Computed values

Crystal & Space group & System & Theory & Remark & Computed band gap [eV] & lab value \\
\hline
Mo$_6$InSi & P4/mmm & lattice fixed to that of Mo$_6$AlSi & r²SCAN & - & 0.00 & - \\
Cs$_2$In$_2$Bi$_2$S & I4/mmm & - & HSE06 & - & 0.00 & - \\
tetragonal scheelite bismuth orthovanadate & I4$_1$/a & - & DSH & - & 4.04 & - \\
YZnIn & P-62m & - & r²SCAN & - & 0.00 & - \\
Na3FeO4 & I4/mmm & - & HSE06 & not the ground state & 0.72 & - \\
Ba$_2$CdP$_2$ & Cmc2$_1$ & lattice fixed to that of Ba$_2$MgP$_2$ & HSE06 & - & 1.40 & - \\
CO$_2$ (carbon dioxide) & Pnma & Pna2_1 starting structure & SCAN & - & 7.18 & - \\
C$_8$H$_{18}$N$_2$Te$_4$ & C2/m & - & rev-vdW-DF2 & - & 0.70 & - \\
LaAuTe$_2$ & R-3m & - & HISS & - & 1.75 & - \\
elpasolite Cs$_2$NaInBr$_6$ & - & - & BEEF-vdW & - & 1.77 & - \\
Ba$_2$GaNbO$_6$ & P4/mmm & ε_[100] = -1.6%, uniaxial & GW (G0W0 from PBEsol) & - & 2.36 & - \\
ZnHg$_4$Se$_2$Te$_3$ & C2/m & lattice fixed to that of CdHg$_4$Se$_2$Te$_3$ & PBEsol+D3(BJ) & - & 0.00 & - \\
KHS (potassium bisulfide) & Pmm2 & - & DSH & - & 5.41 & - \\
Pb2AgCuS2F2 & P-4m2 & - & HSE06 & - & 2.12 & - \\
27H-carborundum & - & +1% uniaxial deformation along [11-20], cell otherwise fixed & r²SCAN & - & 2.24 & unstrained SiC (phase not stated): band gap = 3.26 eV \\
Ti$_4$Pt$_2$Si$_3$Ge & Amm2 & - & PBEsol & - & 0.00 & - \\